| crystal | space group | system | method | result |
|---|---|---|---|---|
| 4H-silicon carbide | - | phosphorus–nitrogen defect pair (P_Si–Nᵢ), 4H polytype, silicon k site, +1 charge state, spin-1/2, approximate point group C1 | HSE06 | net spin magnetization summed over all C sites 0.81 electrons; net spin magnetization summed over all N sites 0.07 electrons; net spin magnetization summed over all P sites 0.01 electrons; net spin magnetization summed over all Si sites 0.10 electrons |
| silicon | - | carbon–nitrogen defect pair (Cᵢ–Nᵢ), Q = 0, S = 1/2, point group ~Cs | PBEsol on HSE06 geometries | net spin magnetization summed over all C sites 0.35 electrons; net spin magnetization summed over all N sites 0.00 electrons; net spin magnetization summed over all Si sites 0.65 electrons |
| monoclinic HfO2 | P21/c | C on O's site next to a vacancy of O, charge -1, spin 1/2, on the O site with 4 Hf at a mean 2.20 Å and the O site with 3 Hf at a mean 2.08 Å, about C1 symmetry | PBEsol on HSE06 geometries | net spin magnetization summed over all C sites 0.06 electrons; net spin magnetization summed over all Hf sites 0.65 electrons; net spin magnetization summed over all O sites 0.29 electrons |
| diamond (carbon) | - | carbon–hydrogen defect pair (Cᵢ–Hᵢ), Q = 0, S = 1/2, point group ~Cs | DD-PBE0 on HSE06 geometries | net spin magnetization summed over all C sites 1.00 electrons; net spin magnetization summed over all H sites 0.00 electrons |